Simulation summary

one-shot HSE06 on r2SCAN+rVV10 orbitals and geometries run on isolated slab with 8 metal-atom layers built from bulk Fm-3m ZrO₂ in the (110) orientation, surface loading of 3 H₂O for every 36 Å² of each face (remark: not checked against measurements; the film left that phase as it relaxed, and what it became depends on the search) finished: slab energy in excess of the bulk crystal and free H₂O at 0 K, divided by the total area of both surfaces = -0.578 J m-2, energy with respect to the bulk monoclinic (P21/c) phase and isolated H₂O at 0 K = 9.8 meV per cation